First-principles data

La2MoSbTe2 (space group P-4m2) was studied in GGA-PBE, where its D(E) averaged from about 0.2 eV below to about 0.2 eV above E$_F$ equals 0.991 states/eV per atom. Within GGA-PBE, ordered In$_{0.5}$Al$_{0.5}$As$_{0.5}$Sb$_{0.5}$ (space group R3m) (-1.5% uniaxial strain along [0001], other dimensions held) (remark: doubtful: the gap is so narrow that the bands may be crossed or inverted) is found to have a calculated E$_g$ of 0.04 eV. BaSrTi2O6 (space group P4/mmm) was studied in GGA-PBE (remark: doubtful), where its hole eff. mass (directional harmonic avg.) equals 1.149 m0. SrAu$_2$ZrSe$_4$ (space group Imm2) was studied in MS2 (remark: doubtful: it includes the strain energy of another functional's geometry), where its E$_f$ equals -0.75 eV per atom. MgPbSSe (space group P3m1) was studied in HSE03, where its calculated E$_g$ equals 1.47 eV. Within AM05, ordered Cd$_{0.5}$Zn$_{0.5}$Se (space group P-4m2) (+2% biaxial strain in the (001) plane) is found to have a hole eff. mass (directional harmonic avg.) of 0.187 m0. Within GGA-PBEsol, Ir$_2$NiCuAl$_4$ (space group Cmmm) is found to have a unit cell dimension a of 5.917 Å, a length of lattice vector b of 11.80 Å, a c-axis lattice parameter of 2.956 Å, a ρ of 9.889 g cm⁻³, an average distance from each atom to its closest neighbor of 2.531 Å and a shortest bond length from Al to its first coordination sphere of 2.504 Å. Within GGA-PBE, Pb$_4$HgSnSe$_6$ (space group P-3m1) is found to have an E$_f$ of -0.45 eV per atom. InGa$_2$PBi$_2$ (space group I-4m2) was studied in GGA-PBEsol, where its average volume per atom equals 29.2 A^3/atom. Fe3PdN (space group Pm-3m) was studied in RPBE, where its C$_{44}$ equals 92.60 GPa, its maximum local spin moment equals 2.752 μB, its Poisson's ratio ν$_H$ in the Hill approximation equals 0.295, its polycrystalline longitudinal sound velocity equals 6.255 km s⁻¹, its transverse acoustic velocity v$_T$ in polycrystalline form equals 3.373 km s⁻¹ and its elastic Debye temperature θ$_D$ equals 489.6 K. ordered GaTe$_{0.25}$Se$_{0.25}$S$_{0.5}$ (space group P3m1) was studied in PET-OMat-S+D3(BJ) (machine-learned potential), where its average volume per atom equals 24.1 A^3/atom. Within GGA-PBE, ordered W$_{0.5}$Mo$_{0.5}$GeSi (space group Amm2) (+3% biaxial strain in the (001) plane) (remark: doubtful) is found to have a D(E) averaged from about 0.2 eV below to about 0.2 eV above E$_F$ of 0.144 states/eV per atom.